Computed values

ScHf6N8 [#225], neutral Sc antisite on the Hf site, 30-atom cell / DFT (r2SCAN) / mean radial displacement of the defect's first coordination shell (positive outward): 0.021 angstrom / largest displacement magnitude among host-lattice atoms: 0.033 angstrom
YFBr2 [#71], two-dimensional crystal, 2 layers / HSE06+D3 / ionisation energy: 8.31 eV
Ca2Rh4GaSn3 [#21], Pb atom occupying a Sn lattice site (4-fold site), 1 in 9 / DFT (LDA) (remark: doubtful: it includes the strain energy of another functional's geometry) / ΔE_sub: 1.03 eV
potassium nitrite [#14], (001) slab, 13.4 Å film / DFT-PBEsol / calculated lowest direct band-gap energy E_dir: 2.550 eV